Calculated properties

alpha-cristobalite SiO₂ (101) surface, single silanol coverage 4.9 /nm², reaction O-Mn(iPr-amd)* + H2 → O-MnH* + HiPr-amd (co-reactant's ligand exchange; following O-H* + Mn(iPr-amd)2 → O-Mn(iPr-amd)* + HiPr-amd; the grafted Mn is bonded to one O and one OH of the surface; iPr-amd = N,N'-diisopropylacetamidinato), surface supercell of 1.63 nm² by HSE06-D3(BJ)//r²SCAN+rVV10 (remark: r2SCAN+rVV10 missed its lab check on barriers; a lower path may exist) → activation energy with respect to the adsorbed reactant 1.03 eV, apparent activation energy (TS relative to the separated reactants) 0.93 eV, reverse barrier from the adsorbed products 0.99 eV, overall energy barrier including desorption (largest rise from any state to a later one) 1.55 eV